First-principles data

hexagonal Hg$_2$SSe in P6$_3$mc, #186 was studied in PBEsol, where its lowest optical phonon at the zone centre (negative if imaginary) equals 18.49 cm⁻¹. SiS2-type BeCl$_2$ ((100) biaxial strain, ε = +1%) was studied in r2SCAN+D3(BJ), where its lowest optical phonon at the zone centre (negative if imaginary) equals 76.28 cm⁻¹. CdCl2-type CoCl$_2$ (under uniaxial strain of -0.8% in the [11$\bar{2}$0] direction) was studied in rVV10, where its lowest optical phonon at the zone centre (negative if imaginary) equals 150.9 cm⁻¹. cubic LaAlO3 in Pm-3m was studied in LDA, where its lowest optical phonon at the zone centre (negative if imaginary) equals 162.2 cm⁻¹. tetragonal Ga$_3$As$_2$Bi in I$\bar{4}$m2, #119 was studied in r2SCAN, where its lowest optical phonon at the zone centre (negative if imaginary) equals 45.91 cm⁻¹. Within PET-OMat-S (machine-learned potential), orthorhombic In$_8$N$_7$As in Fmm2, #42 is found to have a lowest optical phonon at the zone centre (negative if imaginary) of 66.59 cm⁻¹. As2Se3 in C2/m was studied in r2SCAN+rVV10, where its lowest optical phonon at the zone centre (negative if imaginary) equals 45.10 cm⁻¹. In experiments on unstrained PbTiO3 (P4mm), the electronic permittivity is 7 (300 K). In experiments on unstrained PbTiO3 (tetragonal, P4mm), the refractive index is 2.75 (at 589 nm). Within PBE, tetragonal perovskite PbTiO$_3$ (under uniaxial strain of -0.75% in the [001] direction) is found to have a lowest optical phonon at the zone centre (negative if imaginary) of 95.42 cm⁻¹, a mean electronic relative permittivity of 6.188 and a long-wavelength refractive index (mean over directions) of 2.488. omeiite (OsAs$_2$) ((010) biaxial strain, ε = +0.5%) was studied in LDA, where its lowest optical phonon at the zone centre (negative if imaginary) equals 128.2 cm⁻¹. trigonal TaNb$_5$N$_6$ (tantalum niobium nitride) in P3m1, #156 was studied in MACE-MPA-0 (machine-learned potential), where its lowest optical phonon at the zone centre (negative if imaginary) equals 42.38 cm⁻¹. Within PBE, a nanosheet of YZrCl$_2$ (yttrium zirconium chloride) (strained +2.4% along both in-plane axes) is found to have a lowest optical phonon at the zone centre (negative if imaginary) of 74.77 cm⁻¹. cubic VFeSb (vanadium iron antimonide) in F$\bar{4}$3m, #216 was studied in r2SCAN, where its lowest optical phonon at the zone centre (negative if imaginary) equals 225.4 cm⁻¹. Within Buckingham (force field), rutile TiO$_2$ ((001) biaxial strain, ε = +2.25%) is found to have a lowest optical phonon at the zone centre (negative if imaginary) of 174.8 cm⁻¹. Within SevenNet-0 (machine-learned potential), Mg3ZnSi2O8 in R-3m is found to have a lowest optical phonon at the zone centre (negative if imaginary) of 132.0 cm⁻¹. Within PBEsol, a nanosheet of PtS$_2$ (platinum sulfide) (with the lattice vectors of PtSe$_2$) is found to have a lowest optical phonon at the zone centre (negative if imaginary) of 278.8 cm⁻¹. Within LDA, orthorhombic B$_2$Al$_2$N$_3$P in Pmm2, #25 is found to have a lowest optical phonon at the zone centre (negative if imaginary) of 86.84 cm⁻¹. α-HgS (-2.25% (10$\bar{1}$0) biaxial strain, out-of-plane dimension fixed) was studied in PBEsol+D3(BJ), where its lowest optical phonon at the zone centre (negative if imaginary) equals 59.42 cm⁻¹. Within PBEsol+D3(BJ), wurtzite GaAs in P6$_3$mc, #186 is found to have a lowest optical phonon at the zone centre (negative if imaginary) of 52.75 cm⁻¹. Within Stillinger-Weber (force field), orthorhombic Zn$_5$Hg$_2$SeTe$_6$ in Imm2, #44 is found to have a lowest optical phonon at the zone centre (negative if imaginary) of 29.84 cm⁻¹. rhombohedral NaAgClBr in R3m, #160 (+3% (0001) biaxial strain, out-of-plane dimension fixed) was studied in PBE+D3, where its lowest optical phonon at the zone centre (negative if imaginary) equals 47.68 cm⁻¹. trigonal FePd intermetallic in P3m1, #156 was studied in PET-OMat-S (machine-learned potential), where its lowest optical phonon at the zone centre (negative if imaginary) equals -68.81 cm⁻¹. Within MACE-MPA-0 (machine-learned potential), hexagonal NbRu intermetallic in P$\bar{6}$m2, #187 is found to have a lowest optical phonon at the zone centre (negative if imaginary) of 53.36 cm⁻¹. trigonal ScBN$_2$ in P3m1, #156 was studied in PET-OMAD-S (machine-learned potential), where its lowest optical phonon at the zone centre (negative if imaginary) equals 76.30 cm⁻¹. Within PBE+D3(BJ), hexagonal AlBNSb in P$\bar{6}$m2, #187 is found to have a lowest optical phonon at the zone centre (negative if imaginary) of -270.2 cm⁻¹.